First-principles data

At the DFT-PBEsol level, the (10-10) surface plane of HfNiAuAl (space group P-3m1) (3.7 Å film) shows an electronic density of states near the Fermi level (within about 0.2 eV) of 0.828 states/eV per atom.

At the DFT-HSE06 level, the point defect As_Sb⁰ (next to 3 Al and 1 In) in In₂Al₂AsSb₃ (space group P1) (32-atom cell) shows an average displacement of first-nearest-neighbor atoms away from the defect site of -0.143 Å and a maximum atomic displacement in the host lattice of 0.154 Å.

According to DFT-r2SCAN, Al substituting for Co in Zr2CoNi (space group P21/m) (25% Al) has an electronic density of states near the Fermi level (within about 0.4 eV) of 0.721 states/eV per atom.

According to DFT-PBEsol, the (100) surface plane of Hf₂Zr₂CN (space group Cmmm) (7.5 Å film) has a workfunction of 3.47 eV.

According to DFT-PBEsol, a (110)-oriented film of RhNiAl₂ (about 12 Å thick, with Ga for the outermost Al) has an average nearest-neighbour interatomic distance of 2.484 Å, an out-of-plane distance between the outermost atoms of 10.67 Å and a nearest-neighbor distance between a substituted site and the rest of the film of 2.535 Å.

According to DFT-r2SCAN, the (11-20) surface plane of HgGeS (space group P3m1) (7.1 Å film) has a surface energy of 0.22 J m⁻².

At the DFT-PBEsol level, Y₂Sb (space group P4/nmm) shows an electronic density of states near the Fermi level (within about 0.2 eV) of 0.787 states/eV per atom.

At the r2SCAN+D3(BJ) level, the point defect Si_Ga (site 5 of 6) in Ga₆TeSe₂S₃ (space group P3m1) (16.7% Si) shows a cell length a of 3.675 Å, a c lattice constant of 23.98 Å, an average distance from the dopant site to its 4 nearest neighbors of 2.547 Å and a relative change in volume per atom of -1.994 %.